DFT results

BiC₂GeHf₄ in P6̄m2
functional: r2SCAN meta-GGA
nearest-neighbour bond length d(Hf–C): 2.28 Å
nearest-neighbour bond length d(Hf–Ge): 2.85 Å
nearest-neighbour bond length d(Hf–Bi): 3.10 Å